Computed values

With rev-vdW-DF2, we obtain for Ti(CH3)2Cp2 adsorbed on Al-terminated Al3Ti(110) (remark: some starts fell apart, so it may be short-lived) a max. Ti-C bond length (adsorbate) of 2.43 angstrom and a d_max(C-C) within the adsorbate of 1.42 angstrom. Calculations on Ti(CH3)2Cp2 adsorbed on Si-terminated C54-TiSi2(111) with rev-vdW-DF2 yield a max. Ti-C bond length (adsorbate) of 2.43 angstrom and an intra-adsorbate C–C bond length of 1.42 angstrom.